First-principles data

LDA (VWN) gives BaSrNBr [P2/m, monoclinic] (remark: doubtful: it includes the strain energy of another functional's geometry) an E_mix (ref. Sr2NBr and Ba2NBr, both R-3m) of 31.52 meV/atom.